Computed values

Within HSE06-D3(BJ)//r2SCAN+rVV10, the reaction Al(acac)* + Hacac(g) → Al(acac)2* + H* (on O) at a top Al atom (originally bonded to 3 O) on pristine amorphous Al2O3 surface (1.11 nm² slab cell) (remark: not checked against measurements; a state may be metastable; one patch of a glass that a learned potential made) is found to have a ΔE_rxn for the ligand-uptake step of -2.08 eV.

Within rev-vdW-DF2//r2SCAN+rVV10, the reaction Al(NMe2)* + F* + Ga(NMe2)3(g) → Al(NMe2)2* + GaF(NMe2)2(g) at the added Al atom (originally bonded to 5 F) on α-AlF3(01-12) with one added AlF3 unit (1.92 nm² cell) (remark: not checked against measurements) is found to have a ΔE_rxn for the ligand-uptake step of 0.11 eV.

The reaction Hf(NMe2)* + F* + Ga(NMe2)3(g) → Hf(NMe2)2* + GaF(NMe2)2(g) at a top Hf atom (originally bonded to 5 F and 1 O) on amorphous HfO2 with 6.7 F/nm² (1.19 nm² slab cell) was studied in ωB97M-V//r2SCAN+rVV10 (remark: not checked against measurements; one patch of a glass that a learned potential made; the surface is metastable, as it has a lower form), where its ΔE_rxn for the ligand-uptake step equals 0.07 eV.